Computed values

With r2SCAN meta-GGA, we obtain for LiRhGeO4 in Imma, #74 a heat of formation of -1.68 eV/atom.
Calculations on Sr2Rh2Ir3B4 in C2/m, #12 with r2SCAN meta-GGA yield a volume per atom of 14.4 Å³ per atom.
Calculations on Ba3SnS4 in R3m, #160 with r²SCAN+rVV10 yield a magnetization M of 0.00 μB/atom.
With r2SCAN meta-GGA, we obtain for MgPd3PbSe2 in R-3m, #166 a volume per atom of 20.3 Å³ per atom.
With Boltzmann equation in PET-MAD, on a structure that the potential relaxed and DFT didn't, we obtain for MgCdC2O6 in P-1, #2 (temperature: 300) a MLIP-BTE fraction of phonon thermal conductivity arising from intermode tunneling at room temperature of 15 %, a 4ph share of the total scattering rate of heat-carrying phonons at room temperature (phonon BTE with an ML potential) of 8 % and a MLIP-BTE mean free path Λ50 at 50% thermal conductivity accumulation at room temperature of 20.7 nm.
Calculations on ordered Hg0.25Zn0.75Se in Pmm2, #25 with a calculation of effective masses (r²SCAN on HSE06's structure, without spin-orbit coupling) yield an average hole effective mass of 0.59 m0, a DOS effective mass of electrons mde of 0.09 m0, an effective electron mass mn* in the direction of lowest mass of 0.09 m0, a heaviest principal electron mass of 0.10 m0, an interband spacing to the next-higher band at the electron band edge of 2.16 eV and a density of states effective mass of holes mdh of 1.26 m0.
Calculations on BaAg2SnTe4 in I222, #23 with r²SCAN+rVV10 yield a density ρ of 6.08 g/cm³, a decomposition energy ΔEd (compound minus competing phases) of 32 meV per atom, an atomization energy per atom of 3.39 eV/atom and a density of states at the Fermi level of 0.03 per eV per atom.
With r2SCAN meta-GGA, we obtain for Ba3Ho4O9 in R32 a density ρ of 7.53 g/cm³ and a decomposition energy ΔEd (compound minus competing phases) of 15 meV per atom.
Calculations on chalcopyrite AgAlS2 with r²SCAN, averaged at 300 K yield an average hole effective mass of 2.22 m0.
With r²SCAN+D3, we obtain for Rb3NbS4 in I-43m, #217 a calculated Kane energy at the minimum direct band gap of 1.29 eV.
Calculations on YSeCl in Pmmn, #59 with r²SCAN+D4 yield a calculated band gap of 2.72 eV.
With r2SCAN meta-GGA, we obtain for NaIOF4 in I4, #79 a magnetization M of 0.00 μB/atom.